Task: estimate the r2SCAN meta-GGA result for Sc3Zn2Si3 in Cmcm.
Answer: E<sub>f</sub> -0.61 eV/atom

Task: estimate the r2SCAN meta-GGA result for Cr<sub>3</sub>CoRh<sub>4</sub> in I4/mmm.
Answer: E<sub>f</sub> -0.12 eV/atom

Q: What does r2SCAN meta-GGA give for RbNa3Zn2Sn2 in Pm?
A: The E<sub>f</sub> is -0.18 eV/atom.

Task: estimate the r²SCAN+rVV10 result for K<sub>2</sub>Cd<sub>2</sub>Te<sub>2</sub>S in C2/m.
Answer: E<sub>f</sub> -0.95 eV/atom